{"formula": "t-Hf0.5Zr0.5O2 (P42/nmc)", "case": "εxx = εyy = +1% referred to the polar phase's (111) plane, this phase's own lowest-energy orientation, one SQS realization, Hf16Zr16O64", "xc": "r²SCAN+rVV10", "remark": "this method missed its lab check", "energy difference from the polar Pca2_1 film, E − E_film(Pca2_1) [meV per formula unit]": 51.4}
{"formula": "La-doped monoclinic Hf0.5Zr0.5O2 (P21/c) with La on 6.25% of cation sites and charge-compensating vacancies on 1.56% of O sites", "case": "εxx = εyy = +2% referred to the polar phase's (111) plane, this phase's own lowest-energy orientation, one SQS realization, Hf15Zr15La2O63", "xc": "PBEsol", "remark": "not checked against measurements", "energy difference from the polar Pca2_1 film, E − E_film(Pca2_1) [meV per formula unit]": -8.8}
{"formula": "antipolar orthorhombic (Pbca) Hf0.5Zr0.5O2 doped with 3.12 cat.% Mg, charge-compensated by oxygen vacancies on 1.56% of the O sites", "case": "εxx = εyy = 0% referred to the polar phase's (001) plane, this phase's own lowest-energy orientation, one SQS realization, Zr16Hf15MgO63", "xc": "LDA", "remark": "not checked against measurements", "energy difference from the polar Pca2_1 film, E − E_film(Pca2_1) [meV per formula unit]": -11.3}
{"formula": "Al-doped monoclinic HfO2 (P21/c) with Al on 6.25% of cation sites and charge-compensating vacancies on 1.56% of O sites", "case": "εxx = εyy = -3% referred to the polar phase's (001) plane, this phase's own lowest-energy orientation, one SQS realization, Hf30Al2O63", "xc": "LDA", "remark": "not checked against measurements", "energy difference from the polar Pca2_1 film, E − E_film(Pca2_1) [meV per formula unit]": -38.3}
{"formula": "antipolar orthorhombic (Pbca) Hf0.5Zr0.5O2 doped with 6.25 cat.% Gd, charge-compensated by oxygen vacancies on 1.56% of the O sites", "case": "εxx = εyy = 0% referred to the polar phase's (001) plane, this phase's own lowest-energy orientation, one SQS realization, Hf15Zr15Gd2O63", "xc": "HSE06 on r²SCAN+rVV10 geometries", "remark": "not checked against measurements", "energy difference from the polar Pca2_1 film, E − E_film(Pca2_1) [meV per formula unit]": -5.2}
{"formula": "polar orthorhombic (Pca21) Hf0.5Zr0.5O2 with Si on 6.25% of the cation sites", "case": "εxx = εyy = 0% referred to the polar phase's (111) plane, this phase's own lowest-energy orientation, one SQS realization, Hf15Zr15Si2O64", "xc": "r²SCAN", "remark": "not checked against measurements", "energy difference from the polar Pca2_1 film, E − E_film(Pca2_1) [meV per formula unit]": 0.0}
{"formula": "Pbcn HfO2", "case": "epitaxial constraint: polar phase (011), biaxial strain +2%, orientation chosen by lowest energy for this phase", "xc": "r²SCAN", "remark": "not checked against measurements", "energy difference from the polar Pca2_1 film, E − E_film(Pca2_1) [meV per formula unit]": 41.8}
{"formula": "antipolar orthorhombic (Pbca) Hf0.5Zr0.5O2 doped with 6.25 cat.% Y, charge-compensated by oxygen vacancies on 1.56% of the O sites", "case": "εxx = εyy = +2% referred to the polar phase's (001) plane, this phase's own lowest-energy orientation, one SQS realization, Hf15Zr15Y2O63", "xc": "r²SCAN", "remark": "not checked against measurements", "energy difference from the polar Pca2_1 film, E − E_film(Pca2_1) [meV per formula unit]": -16.0}